Within r²SCAN, Y$_2$AuZn$_3$Ga$_4$ (P$\bar{4}$m2) is found to have an ε$_2$ at 3 eV excluding the intraband (Drude) term of 17 and an ε$_2$ at 5 eV excluding the intraband (Drude) term of 7.6.
Within r²SCAN, Sr2InGa3 (Cm) is found to have an ε$_2$ at 0.5 eV excluding the intraband (Drude) term of 27, an ε$_2$ at 0.75 eV excluding the intraband (Drude) term of 25, an ε$_2$ at 1 eV excluding the intraband (Drude) term of 26, an ε$_2$ at 1.25 eV excluding the intraband (Drude) term of 27, an ε$_2$ at 1.5 eV excluding the intraband (Drude) term of 28 and an ε$_2$ at 2 eV excluding the intraband (Drude) term of 28.